tetragonal TaVSn₂ (No. 107) by GGA-PBEsol -> bulk modulus 112 GPa